The point defect Cᵢ⁰ in MoSiC₂ in P6₃mc (supercell size: 32 atoms) was studied in PBEsol, where its density of states within about 0.4 eV of the Fermi level equals 0.410 states/eV per atom.
The point defect As_Re⁰ in Re₃As₂S₃ in P-62m (supercell size: 24 atoms) was studied in PBE, where its density of states within about 0.4 eV of the Fermi level equals 0.565 states/eV per atom.
Within LDA, the point defect I_Te (next to 3 W) in NbWS₂Te₂ in P3m1 (1-in-8 replacement) (remark: doubtful: the average over energy may be far from the value at the Fermi level itself, and can even change the other way) is found to have a density of states within about 0.4 eV of the Fermi level of 0.453 states/eV per atom.
Cd substituting for Al (next to 12 Al) in CuAl3 in P4/mmm (1 in 24) was studied in r2SCAN+SOC, where its density of states within about 0.4 eV of the Fermi level equals 0.328 states/eV per atom.
HfTa₂Mo₃C₆ in Pm was studied in PBE, where its density of states within about 0.4 eV of the Fermi level equals 0.410 states/eV per atom.
Within PBE, Pt₈Ge₃Si₅ in Pm is found to have a density of states within about 0.4 eV of the Fermi level of 0.279 states/eV per atom.
Within PBE, LaTeO in Cmce (remark: doubtful) is found to have a density of states within about 0.4 eV of the Fermi level of 0.147 states/eV per atom.
Within PBEsol, the point defect V_Ga⁰ (7-fold site) in Pt₃Ga₇ in Im-3m (supercell size: 40 atoms) is found to have a density of states within about 0.4 eV of the Fermi level of 0.279 states/eV per atom.
The point defect Ta_Ti (site 3 of 3) in Ti₃VAl₂C₂ in P3m1 (1-in-12 replacement) was studied in PBEsol, where its density of states within about 0.4 eV of the Fermi level equals 0.442 states/eV per atom.
Within PBEsol, Ta₃Mo₃C₄Si₂ in P-3m1 is found to have a density of states within about 0.4 eV of the Fermi level of 0.542 states/eV per atom.
Within PBE, the point defect V_Al⁰ (next to 6 Al, 4 Ir and 4 Ni) in IrPtNiAl₃ in P4mm (supercell size: 24 atoms) is found to have a density of states within about 0.4 eV of the Fermi level of 0.391 states/eV per atom.
Within PBE, Fe₆PtNi in Fm-3m is found to have a density of states within about 0.4 eV of the Fermi level of 1.126 states/eV per atom, a spin polarisation near the Fermi level of -53.09 % and a largest spin moment on one atom of 2.639 μB.
Within PBE, the point defect V_Al⁰ (4-fold site) in BaAl₄ in Immm (25-atom supercell at -3% (100) epitaxial strain) is found to have a density of states within about 0.4 eV of the Fermi level of 0.330 states/eV per atom.
TiMoS₄ in P-6m2 was studied in GFN1-xTB (tight binding) (remark: doubtful: it relaxed to a cell whose proportions differ from the given one's by over 8%), where its density of states within about 0.4 eV of the Fermi level equals 0.378 states/eV per atom.
Within r2SCAN, beta-brass (CuZn) in Pm-3m is found to have a density of states within about 0.4 eV of the Fermi level of 0.246 states/eV per atom.
rhombohedral Sb was studied in PBE (remark: doubtful), where its density of states within about 0.4 eV of the Fermi level equals 0.206 states/eV per atom.
The point defect Hf_Ti (site 2 of 2) in LiTi₃S₆ in P-3m1 (1-in-9 replacement) was studied in r2SCAN (remark: doubtful), where its density of states within about 0.4 eV of the Fermi level equals 0.338 states/eV per atom.
Within vdW-DF-C09, the point defect P_Se (next to 3 Ta) in TaMoSe₄ in P-6m2 (1-in-16 replacement) is found to have a density of states within about 0.4 eV of the Fermi level of 0.372 states/eV per atom.
The point defect N_O (site 3 of 4) in Re₂MoO₉ in Cmmm (1-in-18 replacement) was studied in WC, where its density of states within about 0.4 eV of the Fermi level equals 0.248 states/eV per atom.
Within PBEsol, IrCoGeSi in P2₁ is found to have a density of states within about 0.4 eV of the Fermi level of 0.443 states/eV per atom.
Within PBE, the point defect Pdᵢ⁰ in PdTeSe in P3m1 (supercell size: 27 atoms) is found to have a density of states within about 0.4 eV of the Fermi level of 0.457 states/eV per atom.
Within r2SCAN, TaNbCo6 in P-6m2 is found to have a density of states within about 0.4 eV of the Fermi level of 0.870 states/eV per atom.
Within r2SCAN, Sn substituting for Ti in TiAlO3 in R-3 (1 in 8) is found to have a density of states within about 0.4 eV of the Fermi level of 0.133 states/eV per atom, a spin polarisation near the Fermi level of 98.60 %, a net spin moment of the cell of 8 μB and a largest spin moment on one atom of 0.795 μB.
Within r2SCAN+rVV10, the point defect V_N⁰ (next to 1 Nb and 5 Zr) in Zr₃NbN₄ in Cmmm (supercell size: 32 atoms) is found to have a density of states within about 0.4 eV of the Fermi level of 0.344 states/eV per atom.
A neutral Zr vacancy (next to 6 N) in Hf3Zr3CN5 in P2/m (24-atom cell) was studied in PBE, where its density of states within about 0.4 eV of the Fermi level equals 0.210 states/eV per atom.
Within optB88-vdW, the point defect Sn_Si (site 2 of 2) in TaTi₃Si₄ in Pmmm (12.5% Sn doping) is found to have a density of states within about 0.4 eV of the Fermi level of 0.597 states/eV per atom.
Within PBE, TiNbC in P3m1 is found to have a density of states within about 0.4 eV of the Fermi level of 0.801 states/eV per atom.
Within PBE, the point defect Ta_Hf in Hf₂CO in R-3m (1-in-14 replacement) is found to have a density of states within about 0.4 eV of the Fermi level of 0.280 states/eV per atom.
Within PBE, the point defect Cl_Se (site 1 of 3) in TaMoSSe₃ in P3m1 (16.7% Cl-doped, under +1% (0001) epitaxial strain) is found to have a density of states within about 0.4 eV of the Fermi level of 0.190 states/eV per atom.
The point defect Fe_Co in MoCoNiSi₃ in R3m (14.3% Fe doping) was studied in PBE (remark: doubtful: the average over energy may be far from the value at the Fermi level itself, and can even change the other way), where its density of states within about 0.4 eV of the Fermi level equals 0.518 states/eV per atom.
The point defect Pt_Te⁰ in PtSeTe in P3m1 (supercell size: 27 atoms) was studied in PBE, where its density of states within about 0.4 eV of the Fermi level equals 0.331 states/eV per atom.
WVC in P3m1 was studied in r2SCAN, where its density of states within about 0.4 eV of the Fermi level equals 0.454 states/eV per atom.